Calculated properties

HSE06@PBE gives the (001) surface of tetragonal gamma-AlLiO2 (6.3 Å thick layer) a calculated band gap of 5.52 eV.